| formula | symmetry | case | method | remark | result |
|---|---|---|---|---|---|
| amorphous mixed oxide of indium, gallium and zinc in the atomic proportions 2:3:1 | - | O atom (bonded to 1 In and 2 Ga at 1.83 to 2.04 Å), defect-free, quenched sample 6 | LAK on r2SCAN geometries | such values missed their lab check; a learned potential made the glass | electric quadrupole coupling constant C_Q of the O-17 nucleus 4.18 MHz |
| clean (0001) surface of ruthenium | - | band of the bend of CH bonded to two C and two Ru (mixed with the bend of CH bonded to two C and Ru; C-C stretch of CH bonded to two C and Ru; the 2nd highest in wavenumber of 3 such; one mode per cell) at the reacting site after the step RuCp2 → C10H9Ru* + H* (RuCp2 dissociates at a C-H bond of a ring), 1.0 nm² cell | rev-vdW-DF2 | not checked against measurements; the product may have lower forms | absolute IR intensity A per cell (E-field perpendicular to the surface) 0.0 km/mol |
| free-standing (-111) slab of monoclinic (P21/c) Hf0.5Zr0.5O2 with 6 cation layers | - | Hf and Zr in alternate planes, bare, doped with 2 Ga for Hf and 1 O vacancy per 44 Å² cell, dopants in the outermost cation layer | r2SCAN+rVV10 | not checked against measurements | solution energy per Ga from beta-Ga2O3, precipitating monoclinic HfO2 0.489 eV per Ga; change in the vacuum level difference across the slab relative to the undoped slab (surface closer to the dopants minus surface farther away) 0.17 eV |
| amorphous mixed oxide of indium, gallium and zinc in the atomic proportions 1:3:6 | - | O atom (bonded to 2 In, 1 Ga and 1 Zn; 2.96 Å from the defect) at an O vacancy holding one H (charge +1; as H on metal; the missing O was bonded to 3 In and 1 Zn; nearest metals In at 2.2 Å, In at 2.5 Å, Zn at 2.5 Å, In at 2.5 Å and In at 3.0 Å) | HSE06 on r2SCAN geometries | such values missed their lab check; a learned potential made the glass | electric quadrupole coupling constant C_Q of the O-17 nucleus 2.05 MHz |
| cobalt | P63/mmc | freestanding 1.7-nm-thick (10-10)-oriented thin film, 16 atomic layers, both faces Co-terminated and cut 0.71 Å above the next layer, 300 K, current along [1-210], by projection on atomic spheres | PBEsol | - | relative contribution of atomic layer 1 from the top to the ballistic conductance 7.2 %; relative contribution of atomic layer 2 from the top to the ballistic conductance 6.3 %; relative contribution of atomic layer 3 from the top to the ballistic conductance 6.3 %; relative contribution of atomic layer 4 from the top to the ballistic conductance 6.0 %; relative contribution of atomic layer 5 from the top to the ballistic conductance 6.2 %; relative contribution of atomic layer 6 from the top to the ballistic conductance 6.0 % |
| outward P diffusion at Pd(111) | - | 1.7 P atoms/nm², from its most stable site up to 2.15 Å deep to that on the surface | RPBE on rescaled rev-vdW-DF2 geometries | not checked against measurements | ZPE-uncorrected overall barrier 1.23 eV |
| Si_Hf in a stack of (001)-oriented m-HfO2 between (111)-oriented TiN electrodes | - | 2.4 Å from the electrode's outer plane at interface 1, at a site bonded to 6 O, 6.3×10¹³ per cm² | r2SCAN | one site in one model; the defect moves or rebonds away from this site; another form of the defect shifts it differently; only its sign was checked against measurements | change in n-type Schottky barrier height, ΔSBH_n (positive with rising EWF) 0.22 eV |
| AlClI2 on the Al-terminated (10-11) surface of Ni2Al3 | - | - | detailed balance with unit sticking on optB88-vdW//rev-vdW-DF2 | the same calculation in rev-vdW-DF2 missed its lab check on binding energies | log10(k_d/s⁻¹) for desorption at 200 °C -13.3; log10(k_d/s⁻¹) for desorption at 300 °C -8.0; log10(k_d/s⁻¹) for desorption at 400 °C -4.4 |